{"formula": "Na3La2ScTe6", "sg": "C2/m", "xc": "r²SCAN+rVV10", "Vzz at the La nucleus [×10²¹ V/m²]": 1.91, "quadrupole asymmetry parameter for lanthanum": 0.15, "La quadrupolar coupling constant CQ (absolute value) [MHz]": 9.49, "La NQR frequency ν_NQR (highest line) [MHz]": 2.03, "Vzz at the Sc nucleus [×10²¹ V/m²]": -0.48, "quadrupole asymmetry parameter for scandium": 0.41}